[DFT-r2SCAN] Al₄Ti₃C₆ (space group R3̄m, no. 166): reflectance (450 nm) = 33 %, reflectance (550 nm) = 29 %, reflectance (633 nm) = 30 %, reflectance (650 nm) = 31 %
[r²SCAN+rVV10 shifted to the HSE06 gap] C₂₀H₂₀F₄N₈O₁₀ (space group P1̄, no. 2): refractive index at long wavelengths = 1.71, electronic permittivity = 2.92, refractive index at 589 nm = 1.75, birefringence at long wavelengths = 0.369, birefringence at 589 nm = 0.411, Abbe number = 24
[DFT-r2SCAN] Zn₃Ag₄Mg₂ (space group C2/m, no. 12): formation energy = -0.10 eV/atom
[DFT-r2SCAN] Pd₇MnTe₂ (space group I4/mmm, no. 139): shear modulus = 35.8 GPa, Young's modulus = 98.5 GPa, Poisson ratio = 0.37, density = 9.85 g/cm³, hydrostatic bulk modulus = 131 GPa, universal anisotropy index = 1.3